First-principles data

Ca5Sb2As2 (Cmce), (001) surface, ending in 2 Ca over Sb | r²SCAN+rVV10 | surface energy: 0.68 J/m2
zinc dibromide (ZnBr2) (I41/acd), selenium atom occupying a bromine lattice site, Wyckoff position 32g (0.01, -0.0, 0.88) | HSE06 | transition level above valence band (+1/0): 1.08 eV | transition level below conduction band (+1/0): 3.44 eV | transition level above valence band (0/-1): 2.43 eV | transition level below conduction band (0/-1): 2.08 eV
Cr4GaNiSe8 (F-43m), (100)-oriented surface, Ni termination above Cr2Se4 and, on the other side, Cr2Se4 termination above Ga | r2SCAN | mean surface energy: 0.56 J/m² | mean tensile surface stress averaged over directions: 0.8 N/m
CuCaBaO3 (C2/m), (11-1)-oriented surface, Ca termination above 2 O | r2SCAN | empty surface states below conduction bottom: 0.36 eV | tensile surface stress averaged over directions: 1.0 N/m
GaP1−xAsx (x = 0.109) (F-43m), disordered solid solution | r2SCAN | formation energy: -0.52 eV/atom
PaCs2F7 (C2/c), (20-1)-oriented surface, F termination above F | r2SCAN | surface energy: 0.20 J/m2
monoclinic HfO2 (P21/c), In on Hf's site next to interstitial Cu | HSE06 (remark: the host may rearrange around In_Hf–Cu_i(-2)) | net spin moment (charge -2): 0 μB
ordered Ga0.5Al0.5F3 (R-3), silicon atom occupying an aluminum lattice site | HSE06 (remark: further charges may be stable) | transition level above valence band (+1/0): 8.32 eV | transition level below conduction band (+1/0): 0.60 eV
tin(IV) sulfite (Sn(SO3)2) (P21/c), chromium atom occupying a tin lattice site, at the chemical potential limit most favorable to the defect | r²SCAN with HSE06 band edges (remark: further charges may be stable) | formation energy with Fermi level in mid gap: 0.76 eV
chalcopyrite copper gallium disulfide, (102)-oriented surface, CuGaS2 termination above CuGaS2, from the bulk band edges | r2SCAN | electron affinity: 4.06 eV
ordered Ga0.5Al0.5Sb (P-4m2), aluminum interstitial | r²SCAN+rVV10 with HSE06 band edges (remark: further charges may be stable) | transition level above valence band (+1/0): 1.09 eV | transition level below conduction band (+1/0): 0.01 eV
MnCuCl4 (P2/m) | r²SCAN+U+rVV10 | exfoliation energy: 13.2 meV/Å² | exfoliation energy: 49 meV/atom | exfoliation energy from a better stacking: 14.0 meV/Å² | layer states at Fermi level: 0.42 per eV per atom
AgTlO2 (R-3m), (0001)-oriented surface, half a plane of Ag termination above O | r2SCAN | surface energy: 1.06 J/m2
β-silicon nitride, interstitial magnesium diffusion, q = +2 | HSE06 | migration barrier (along [0 0 1]): 0.10 eV
GdVxFe1−xO3 (x = 0.5) (Pnma), disordered solid solution | r²SCAN+U | mixing energy: 3.6 meV/atom | interaction parameter: 0.072 eV per shared site | net spin moment: 0.00 μB/atom | density: 7.45 g/cm³ | volume above Vegard's law: 0.0 %
rock-salt tin antimonide, (111)-oriented surface, half a plane of Sn termination above Sb | r²SCAN+rVV10 | tensile surface stress averaged over directions: 0.8 N/m
hafnium orthosilicate (HfSiO4) (I41/amd), vacancy on the hafnium sublattice neighboring antisite silicon on the hafnium sublattice | PBE0 (remark: the host may rearrange around Si_Hf–v_Hf(+1)) | transition level above valence band (+1/0): 1.28 eV
Mo2SmRbO8 (Pbcn), fluorine atom occupying an oxygen lattice site, Wyckoff 8d, x = 0.24, y = 0.41, z = 0.68 | HSE06 (remark: 4f levels left out) | transition level above valence band (+1/0): 3.64 eV | transition level below conduction band (+1/0): 1.47 eV
tetragonal barium magnesium disilicate, lithium atom occupying a magnesium lattice site, at the chemical potential limit most favorable to the defect | r²SCAN with HSE06 band edges (remark: further charges may be stable) | formation energy with Fermi level in mid gap: 0.20 eV
Ga4Ca3O9 (Cmm2), neutral vacancy on the oxygen sublattice, 4d site (0.1, 0, 0.34), under O-rich conditions | r2SCAN | unrelaxed formation energy: 5.03 eV | change of net moment: 0.0 μB
C24H26Cd2N4O10 (P-1), (-111) surface, ending in H over 2 H, from the bulk band edges | r²SCAN+rVV10 | electron affinity: 2.59 eV
Cs5Nb2S4Cl9 (Immm), Cs vacancy, site 2a at 0 0 0 | r²SCAN+rVV10 with HSE06 band edges (remark: further charges may be stable) | emission width at 300 K (electron capture at charge 0): 0.41 eV
Zn3Se2S (Cc), (13-3)-oriented surface, Zn3Se2S termination above Zn3Se2S, from the bulk band edges | r2SCAN | electron affinity: 3.95 eV
Al2InAs3 (Cc), vacancy on the indium sublattice | r²SCAN+rVV10 with HSE06 band edges (remark: further charges may be stable) | unpaired electrons (charge +1): 0.00 | unpaired electrons (charge -2): 1 | unpaired electrons (charge -3): 0.00
cubic Sc2O3 (Ia-3), F on O's site next to N on O's site | PBE0 (remark: the host may rearrange around F_O–N_O(+5)) | binding energy (positive if they attract) (F_O(+1) + N_O(+4) → F_O–N_O(+5)): -0.98 eV
Ag2Ta4O11 (R-3c), interstitial Ag | HSE06 (remark: further charges may be stable) | transition level above valence band (+2/+1): 0.55 eV | transition level below conduction band (+2/+1): 3.58 eV | transition level above valence band (+1/-1): 3.97 eV | transition level below conduction band (+1/-1): 0.16 eV
Al2.5In1.5C3 (R-3m), disordered solid solution | HSE06 | calculated band gap with spin-orbit coupling: 1.74 eV | calculated least direct gap: 1.92 eV
Na(H3PO4)(H2PO4) (P21/c), (100) surface, ending in Na over O, from the bulk band edges | r2SCAN | ionization potential: 7.73 eV
ZB gallium(III) arsenide, tellurium atom occupying an arsenic lattice site neighboring an oxygen atom occupying an arsenic lattice site | r2SCAN (remark: the host may rearrange around O_As–Te_As(0)) | transition level above valence band (+2/0): 0.24 eV
Ba2CaO2F2 (I4/mmm), (001) surface, ending in F over Ba, from the bulk band edges | r2SCAN | ionization potential: 3.75 eV
CdCu4Yb (F-43m) | r2SCAN | formation energy: -0.21 eV/atom
GaCaN (P4/nmm), (110)-oriented surface, GaCaN termination above GaCaN | r2SCAN | outer atoms move out from slab middle (Ca): -0.04 Å | outer atoms move out from slab middle (Ga): 0.04 Å | outer atoms move out from slab middle (N): -0.07 Å